Simulation summary

Cr3NiO12Y4 in P-1
functional: r²SCAN+U
per-atom electron population of the occupied Y(4d) states: 1.2
barycentre of the filled part of the Y 4d band referenced to the valence band edge E_v: -3.84 eV
per-atom electron population of the occupied Ni(3d) states: 8.2
barycentre of the filled part of the Ni 3d band referenced to the valence band edge E_v: -3.36 eV
per-atom electron population of the occupied Cr(3d) states: 4.1
barycentre of the filled part of the Cr 3d band referenced to the valence band edge E_v: -2.74 eV

Ni2PdTi3 in P4/mmm
functional: r2SCAN meta-GGA
per-atom electron population of the occupied Ti(3d) states: 2.9
E_F-referenced center of mass of the occupied Ti 3d partial DOS: -2.12 eV
per-atom electron population of the occupied Ni(3d) states: 8.8
E_F-referenced center of mass of the occupied Ni 3d partial DOS: -2.57 eV
per-atom electron population of the occupied Pd(4d) states: 9.2
E_F-referenced center of mass of the occupied Pd 4d partial DOS: -3.82 eV

YAuS2 in R-3m
functional: r²SCAN+rVV10
per-atom electron population of the occupied Y(4d) states: 1.7
per-atom electron population of the occupied Au(5d) states: 9.6
barycentre of the filled part of the Au 5d band referenced to the valence band edge E_v: -2.47 eV
per-atom electron population of the occupied S(3p) states: 4.8
barycentre of the filled part of the S 3p band referenced to the valence band edge E_v: -2.62 eV

CaMn2O8P2 in C2/c
functional: r²SCAN+U
per-atom electron population of the occupied Mn(3d) states: 5.2
barycentre of the filled part of the Mn 3d band referenced to the valence band edge E_v: -2.41 eV
per-atom electron population of the occupied P(3p) states: 1.0
barycentre of the filled part of the P 3p band referenced to the valence band edge E_v: -6.20 eV
per-atom electron population of the occupied O(2p) states: 5.1
barycentre of the filled part of the O 2p band referenced to the valence band edge E_v: -3.98 eV

S4ScTl2Y in P2/m
functional: r²SCAN+rVV10
per-atom electron population of the occupied Tl(6s) states: 1.9
barycentre of the filled part of the Tl 6s band referenced to the valence band edge E_v: -4.81 eV
per-atom electron population of the occupied Tl(6p) states: 0.9
per-atom electron population of the occupied Y(4d) states: 1.8
per-atom electron population of the occupied Sc(3d) states: 1.6
per-atom electron population of the occupied S(3p) states: 4.7

CsLuSeTe2Zn in Cmcm
functional: r²SCAN+rVV10
per-atom electron population of the occupied Cs(5p) states: 6.0
barycentre of the filled part of the Cs 5p band referenced to the valence band edge E_v: -8.55 eV
per-atom electron population of the occupied Lu(5d) states: 2.0
per-atom electron population of the occupied Lu(4f) states: 14
barycentre of the filled part of the Lu 4f band referenced to the valence band edge E_v: -4.95 eV
per-atom electron population of the occupied Zn(3d) states: 10

MoPd9Au2 in P4/mmm
functional: r2SCAN meta-GGA
per-atom electron population of the occupied Mo(4d) states: 4.9
E_F-referenced center of mass of the occupied Mo 4d partial DOS: -3.19 eV
per-atom electron population of the occupied Pd(4d) states: 9.3
E_F-referenced center of mass of the occupied Pd 4d partial DOS: -2.68 eV
per-atom electron population of the occupied Au(5d) states: 9.7
E_F-referenced center of mass of the occupied Au 5d partial DOS: -4.01 eV

AlAu4LaSc2 in R-3m
functional: r2SCAN meta-GGA
per-atom electron population of the occupied Au(5d) states: 9.6
E_F-referenced center of mass of the occupied Au 5d partial DOS: -5.31 eV
per-atom electron population of the occupied Al(3p) states: 2.7
E_F-referenced center of mass of the occupied Al 3p partial DOS: -3.60 eV

Ca2InO6V in P21/c
functional: r2SCAN meta-GGA
per-atom electron population of the occupied In(5s) states: 0.5
barycentre of the filled part of the In 5s band referenced to the valence band edge E_v: -5.23 eV
per-atom electron population of the occupied In(5p) states: 0.7
barycentre of the filled part of the In 5p band referenced to the valence band edge E_v: -3.22 eV
per-atom electron population of the occupied V(3d) states: 2.8
barycentre of the filled part of the V 3d band referenced to the valence band edge E_v: -3.33 eV

AsKMg in P4/nmm
functional: r²SCAN+rVV10
per-atom electron population of the occupied K(3p) states: 6.0
barycentre of the filled part of the K 3p band referenced to the valence band edge E_v: -14.38 eV
per-atom electron population of the occupied As(4s) states: 1.8
barycentre of the filled part of the As 4s band referenced to the valence band edge E_v: -9.55 eV
per-atom electron population of the occupied As(4p) states: 4.9
barycentre of the filled part of the As 4p band referenced to the valence band edge E_v: -1.40 eV

Ba8NiPd2 in C2/m
functional: r²SCAN+rVV10
per-atom electron population of the occupied Ba(5p) states: 6.0
E_F-referenced center of mass of the occupied Ba 5p partial DOS: -14.31 eV
per-atom electron population of the occupied Ni(3d) states: 9.2
E_F-referenced center of mass of the occupied Ni 3d partial DOS: -1.55 eV
per-atom electron population of the occupied Pd(4d) states: 9.7
E_F-referenced center of mass of the occupied Pd 4d partial DOS: -2.70 eV

CaFe2HO9P2 in Pbam
functional: r²SCAN+U
per-atom electron population of the occupied O(2p) states: 5.1
barycentre of the filled part of the O 2p band referenced to the valence band edge E_v: -4.97 eV

BaAu2In5 in C2/m
functional: r2SCAN meta-GGA
per-atom electron population of the occupied Ba(5p) states: 6.0
E_F-referenced center of mass of the occupied Ba 5p partial DOS: -14.17 eV
per-atom electron population of the occupied Au(5d) states: 9.6
E_F-referenced center of mass of the occupied Au 5d partial DOS: -5.19 eV
per-atom electron population of the occupied In(5s) states: 1.2
E_F-referenced center of mass of the occupied In 5s partial DOS: -5.53 eV

F2FeO2Sb in C2/c
functional: r²SCAN+U
per-atom electron population of the occupied Fe(3d) states: 5.6
barycentre of the filled part of the Fe 3d band referenced to the valence band edge E_v: -6.88 eV
per-atom electron population of the occupied Sb(5s) states: 1.6
barycentre of the filled part of the Sb 5s band referenced to the valence band edge E_v: -6.03 eV
per-atom electron population of the occupied Sb(5p) states: 1.5
barycentre of the filled part of the Sb 5p band referenced to the valence band edge E_v: -3.60 eV

LaOTe2V in C2/m
functional: r2SCAN meta-GGA
per-atom electron population of the occupied La(5d) states: 1.5
E_F-referenced center of mass of the occupied La 5d partial DOS: -4.03 eV
per-atom electron population of the occupied La(4f) states: 0.2
E_F-referenced center of mass of the occupied La 4f partial DOS: -2.86 eV
per-atom electron population of the occupied V(3d) states: 3.7
E_F-referenced center of mass of the occupied V 3d partial DOS: -1.58 eV

In3IrPd2 in Cmmm
functional: r2SCAN meta-GGA
per-atom electron population of the occupied In(5p) states: 2.1
E_F-referenced center of mass of the occupied In 5p partial DOS: -4.24 eV